Computed values

SnPtSe₄, freestanding sheet, +2.4% in-plane uniaxial strain perpendicular to the shortest lattice vector, other dimensions fixed by LDA → electron affinity χ 4.85 eV